DFT results

1. Nb2MnCo9 (space group #123): r2SCAN net magnetization 1.09 μ_B/atom